r2SCAN+U predicts that LiFe₂CrRh₂O₈ (No. 96) has a crystal density of 5.73 g/cc and a decomposition energy ΔE_d (compound minus competing phases) of 8 meV/atom.
r2SCAN+U gives Sr2VO4 (Pna21) a crystal density of 4.67 g/cc and a decomposition energy ΔE_d (compound minus competing phases) of 8 meV/atom.
r2SCAN predicts that Ca2CoMnN2 (P42/mnm) has a crystal density of 3.99 g/cc, a decomposition energy ΔE_d (compound minus competing phases) of 96 meV/atom, a cohesive energy E_c of 4.35 eV per atom and a density of states at the Fermi energy of 0.25 per eV per atom.
r2SCAN+rVV10 predicts that In3AlAs4 (P-43m) has a crystal density of 5.23 g/cc, a decomposition energy ΔE_d (compound minus competing phases) of 8 meV/atom and a cohesive energy E_c of 3.41 eV per atom.